Simulation summary

1. amorphous InGaZnO4 of low density (5.24 g/cm³), O atom (neighbours Zn at 1.91 Å (which has 4 O), Zn at 1.97 Å (4 O), In at 2.11 Å (6 O)), defect-free, quenched sample 3, 1 eV broadening, energy scale calibrated to ZnO's measured peak: r2SCAN with half a core hole (remark: such values missed their lab check; a learned potential made the glass) onset of the O K-edge absorption (where the cross-section reaches 0.25 Mb) 531.47 eV, centroid of the O K-edge absorption (over 528 to 548 eV) 538.61 eV, peak energy of the O K-edge absorption (1st of 4 peaks) 533.6 eV, peak energy of the O K-edge absorption (2nd of 4 peaks) 538.4 eV, peak energy of the O K-edge absorption (3rd of 4 peaks) 540.8 eV, peak energy of the O K-edge absorption (4th of 4 peaks) 546.8 eV